Computed values

Compound & System & Functional & Al-N Wiberg bond order (bond to the leaving group) & IAO charge on the central Al atom [e] & IAO-derived partial atomic charge on the N being displaced [e] & WBI(Al–O, forming) \\
\hline
first transition state in the aqueous cleavage of the Al-N bond of Al(OH)2(H2O)-NHAl(OH)2(H2O) (a cluster model of AlN) by NH2OH (by its O) & 3 further explicit waters, etchant at 1 mol/L, a path on which the metal first binds the new group; at this point: Al-O forms & ωB97M-V/SMD//B3LYP-D4 & 0.44 & 1.48 & -1.05 & 0.15 \\